Simulation summary

Task: estimate the ωB97X-D3(BJ) result for the gas-phase protolysis MoH2(EtCp)2 + N2H4 → MoH2(NH2NH)(EtCp) + EtCpH (EtCpH: 1-ethylcyclopentadiene).
Answer: activation entropy at 298 K and 1 bar relative to the separated reactants on the singlet surface -181.8 J/(mol K) and vibrational zero-point component of Δ‡H on the singlet PES referenced to the separated reactants -8.7 kJ mol⁻¹